compound; symmetry; functional; result
NaLiZnS2; P3m1; derived from r2SCAN and from AFQMC on cohesion (with the RPA's size correction); cohesive energy per unit volume (AFQMC) 0.1823 eV/Å³
(001) Mn3Co4Al surface; I4/mmm; r2SCAN; γ_surf 2.22 J/m²
Al6Ge5; R-3c; HSE06; calculated minimum direct energy gap 1.13 eV
MgTi2O4; I41/a; spin-polarised G0W0@HSE06; height of the lowest empty d state above the conduction band bottom from one-shot GW on top of HSE06 0.00 eV